The dilute limit of Po doping in Zr$_2$CN (space group R$\bar{3}$m) was studied in DFT (r2SCAN), where its E$_{sol}$(Po_Zr) equals 5.58 eV, its solution energy of Po on the Zr site at saturation equals 5.66 eV and its volume change per Po atom substituting for Zr equals 7.2 Å3.